* amorphous SiO2 with 4.1×10¹⁴ OH/cm², dichlorobis(cyclopentadienyl)hafnium adsorbed on a full inhibitor layer of bis(dimethylamino)dimethylsilane (bound by SiMe2(NMe2)2 + H* → SiC4H12N* + C2H7N; 2.1 per nm²), less one molecule per cell,, 1.45 nm² surface unit cell, gas-phase pressure of 10 Pa: transition-state theory on optB88-vdW//r²SCAN+rVV10 (remark: not checked against measurements; one patch of a glass that a learned potential made; the reference layer relaxed to a lower form; the slab has a lower form; with estimated vibrations) log10(equilibrium coverage) of the molecularly adsorbed species at 250 °C, as a fraction of sites and with reactions neglected -3.9